DFT results

monoclinic potassium germanium trichloride (P21/m, no. 11), Ga_Ge center, 1 in 6 | DFT (LDA) (remark: doubtful: it includes the strain energy of another functional's geometry) | ΔE_sub: 0.30 eV
orthorhombic MgZn2S2Te (Imm2, no. 44), Cu_Mg center, 1 in 5 | hybrid DFT (HSE06) (remark: doubtful: it includes the strain energy of another functional's geometry) | ΔE_sub: 2.28 eV
hexagonal ordered In0.75Ga0.25Se (P-6m2, no. 187), P_Se center (site 1 of 4), 1 in 24 | r2SCAN+D4 | ΔE_sub: 1.49 eV
trigonal B3P2Sb (P3m1, no. 156), S_P center (site 4 of 4), 1 in 16 | DFT (r2SCAN) | ΔE_sub: 1.78 eV
tetragonal Sr2NbO4 (I4/mmm, no. 139), Zr_Nb center, 1 in 5 | r2SCAN+rVV10 | ΔE_sub: -2.32 eV
tetragonal Ir3Ga2Al (P4/mmm, no. 123), Si_Ga center, 1 in 8 | AM05 (remark: doubtful: it includes the strain energy of another functional's geometry) | ΔE_sub: -0.10 eV
monoclinic CaV2O5 (P21/m, no. 11), Hf_Ca center, 1 in 4 | DFT-PBEsol (remark: doubtful: it relaxed to a cell whose proportions differ from the given one's by over 8%) | ΔE_sub: 1.01 eV
hexagonal GeSb4Te7 (P-3m1), Si substituting for Sb (site 1 of 2), 1 in 16 | rVV10 | ΔE_sub: 0.81 eV
orthorhombic pentaniobium trisilicide (Fmmm, no. 69), Au_Si center (site 2 of 3), 1 in 12 | DFT-PBEsol (remark: doubtful) | ΔE_sub: 2.34 eV
rhombohedral ordered Hf0.875Ti0.125C (R-3m, no. 166), W_Hf center (site 2 of 4), 1 in 21 | DFT (r2SCAN) | ΔE_sub: 2.01 eV
orthorhombic BaCaZnSe3 (Cmcm, no. 63), Sr_Ba center, 1 in 6 | r2SCAN+SOC (remark: doubtful: it includes the strain energy of another functional's geometry) | ΔE_sub: 0.37 eV
Cd7S6Se (P1), Zn substituting for Cd (site 4 of 7), 1 in 14 | PET-OMAD-S (machine-learned potential) | ΔE_sub: -0.28 eV
trigonal IST (P-3m1, no. 164), Se_Te center, 1 in 8 | DFT (r2SCAN) | ΔE_sub: -0.19 eV
W3MoS5Te3 (Pm), As substituting for S (site 4 of 5), 1 in 10 | MACE-MPA-0+D3(BJ) (machine-learned potential) | ΔE_sub: 1.42 eV
zircon lutetium orthovanadate, Pd_V center, 1 in 6 | hybrid DFT (HSE06) (remark: doubtful: it includes the strain energy of another functional's geometry) | ΔE_sub: 11.77 eV
MgSc2SnO6 (R3), Ag substituting for Mg, 1 in 4 | hybrid DFT (HSE06) (remark: doubtful: it includes the strain energy of another functional's geometry) | ΔE_sub: 6.92 eV
tetragonal K2AuBr4 (P4/mmm, no. 123), Ca_K center, 1 in 8 | DFT-PBEsol | ΔE_sub: -1.47 eV
tetragonal YGaAl6N8 (P-42m, no. 111), Sc_Y center, 1 in 4 | hybrid DFT (HSE06) (remark: doubtful: it includes the strain energy of another functional's geometry) | ΔE_sub: -1.36 eV
tetragonal NiCu8 (I4/mmm, no. 139), Li_Cu center (next to 10 Cu and 2 Ni), 1 in 24 | DFT (r2SCAN) | ΔE_sub: -0.02 eV
rhombohedral PtTe (R-3m, no. 166), Ta_Pt center, 1 in 14 | DFT (r2SCAN) (remark: doubtful: it includes the strain energy of another functional's geometry) | ΔE_sub: 0.32 eV
LaB3O6 (C2/c), H substituting for O (site 1 of 3), 1 in 36 | DFT (r2SCAN) | ΔE_sub: 6.87 eV
FeAlGe (P42/mmc), Co substituting for Fe, 1 in 8 | hybrid DFT (HSE06) | ΔE_sub: -1.13 eV
rhombohedral MgTi2C (R-3m, no. 166), N_C center, 1 in 7 | TM (remark: doubtful: it includes the strain energy of another functional's geometry) | ΔE_sub: -1.84 eV
rhombohedral Sc3Rh4Ga (R-3m, no. 166), Cd_Ga center, 1 in 4 | DFT (LDA) (remark: doubtful: it includes the strain energy of another functional's geometry) | ΔE_sub: 0.96 eV